First-principles data

We ran DD-PBE0 on interstitial H in amorphous In-Ga oxide (In:Ga = 2:1) (remark: a learned potential made the glass; not checked against measurements) and found that its standard deviation over samples of the transition level (+1/-1, between each charge's most stable site, counting only the hydride at -1) is 0.13 eV.
We ran hybrid DFT (HSE06) on an O vacancy in amorphous Ga-Zn oxide (Ga:Zn = 2:1) (remark: a learned potential made the glass; not checked against measurements; the RPA puts such levels lower in energy) and found that its standard deviation over samples of the transition level (+2/0, between each charge's most stable site) is 0.22 eV.
We ran DD-PBE0 on H_i in a-In-Zn-O (In:Zn = 1:2) (remark: a learned potential made the glass; not checked against measurements; some of its traps are shallow in r2SCAN, and may ionise in a larger cell) and found that its standard deviation over samples of the transition level (+1/-1, between each charge's most stable site) is 0.10 eV.
We ran hybrid DFT (HSE06) on V_O defect in amorphous In-Ga-Zn oxide, In/Ga/Zn = 3/1/2 (remark: a learned potential made the glass; not checked against measurements; the RPA puts such levels lower in energy; some of its traps are shallow in r2SCAN, and may ionise in a larger cell) and found that its standard deviation over samples of the transition level (+2/0, between each charge's most stable site) is 0.17 eV.
We ran HISS on interstitial H in amorphous In-Ga-Zn oxide (In:Ga:Zn = 1:1:2) (remark: a learned potential made the glass; not checked against measurements) and found that its standard deviation over samples of the transition level (+1/-1, between each charge's most stable site, counting only the hydride at -1) is 0.13 eV.
We ran DD-PBE0 on a-In-Ga-Zn-O (In:Ga:Zn = 1:3:2) containing an H_i defect (remark: a learned potential made the glass; not checked against measurements) and found that its standard deviation over samples of the transition level (+1/-1, between each charge's most stable site, counting only the hydride at -1) is 0.15 eV.
We ran HISS on a-In-Ga-Zn-O (In:Ga:Zn = 4:2:3) containing an H_i defect (remark: a learned potential made the glass; not checked against measurements) and found that its standard deviation over samples of the transition level (+1/-1, between each charge's most stable site, counting only the hydride at -1) is 0.21 eV.
When missing oxygen atom in the amorphous In2O3 network is calculated with HSE06 (relaxed in HSE06) (remark: a learned potential made the glass; not checked against measurements; the RPA puts such levels lower in energy; some of its traps are shallow in r2SCAN, and may ionise in a larger cell), the standard deviation over samples of the transition level (+2/0, between each charge's most stable site) is 0.12 eV.
We ran HISS on a-In-Ga-Zn-O (In:Ga:Zn = 1:3:6) containing an H_i defect (remark: a learned potential made the glass; not checked against measurements) and found that its standard deviation over samples of the transition level (+1/-1, between each charge's most stable site, counting only the hydride at -1) is 0.19 eV.
When V_O in a-InGaZnO4 (cooling rate 3 K/ps) is calculated with HISS (remark: a learned potential made the glass; not checked against measurements; some of its traps are shallow in r2SCAN, and may ionise in a larger cell), the standard deviation over samples of the transition level (+2/0, between each charge's most stable site) is 0.15 eV.
We ran HSE06 (relaxed in HSE06) on a-In-Ga-Zn-O (In:Ga:Zn = 4:1:1) containing an H_i defect (remark: a learned potential made the glass; not checked against measurements; the RPA puts such levels lower in energy; some of its traps are shallow in r2SCAN, and may ionise in a larger cell) and found that its standard deviation over samples of the transition level (+1/-1, between each charge's most stable site) is 0.11 eV.
We ran DD-PBE0 on H_i in a-Ga-Zn-O (Ga:Zn = 1:1) (remark: a learned potential made the glass; not checked against measurements) and found that its standard deviation over samples of the transition level (+1/-1, between each charge's most stable site, counting only the hydride at -1) is 0.16 eV and its standard deviation over samples of the transition level (+1/-1, between each charge's most stable site) is 0.15 eV.